First-principles data

## reduced-density amorphous InGaZnO4 (ρ = 5.53 g cm⁻³), O atom (neighbours In at 2.04 Å (which has 4 O), In at 2.13 Å (5 O), In at 2.16 Å (6 O)), no defects, quench #7
HSE06 ΔSCF on r2SCAN geometries results
remark: not checked against measurements; a learned potential made the glass
ΔBE(O 1s) relative to the O mean in the defect-free film: -0.30 eV